The reaction MoCl5 → MoCl4* + Cl* at a full inhibitor layer of pinacolborane (bound by HBpin → BC6H12O2* + ½ H2; 2.7 per nm²), less one molecule per cell, on clean (110) facet of W (1.48 nm² periodic slab model) was studied in rev-vdW-DF2//r²SCAN+rVV10 (remark: not checked against measurements; from a constrained structure, not a true saddle), where its transition-state energy relative to the separated reactants equals -5.59 eV, its activation barrier from the adsorbed state equals 0.52 eV and its inhibitor-induced shift in transition-state energy (inhibited minus uninhibited surface, each at its best site) equals 0.55 eV.
Within r²SCAN+rVV10, the reaction OH* + PhPO3H2 → C6H6O3P* + H2O (PhPO3H2 = phenylphosphonic acid) on methylated amorphous SiO2 with 2.8 Si-CH3/nm² and 1.4 OH/nm² (model of SiOCH) (1.45 nm² periodic slab model) (remark: one patch of a glass that a learned potential made; the slab may have a lower form) is found to have a final-state (FS) bond length of the new Si–O bond of 1.63 angstrom.